Simulation summary

F4̄3m indium phosphide (110) grown on Pna2₁ cadmium diphosphide (100) by r2SCAN+rVV10 -> ideal work of separation 0.56 J m⁻², shortest nearest-neighbor distance across the interface 2.28 Å, interface dipole Δ 0.43 eV
gold (111)/vanadium monoboride (101) (CrB type) by r2SCAN+rVV10 -> ideal work of separation 2.74 J m⁻², W_ad (capped at 2γ_metal) 2.45 J m⁻², Young contact angle θ_Y 0 degrees, metal–substrate distance 1.83 Å
R3̄m arsenic (0001) grown on Fm3̄m LaMg₃ (100) by r2SCAN+rVV10 -> ideal work of separation 1.61 J m⁻², shortest nearest-neighbor distance across the interface 2.57 Å, interfacial contact potential 1.16 eV
two-layer NiPS₃ slab by r2SCAN+rVV10 (remark: this method failed a lab check: work of separation) -> W_sep 0.278 J m⁻²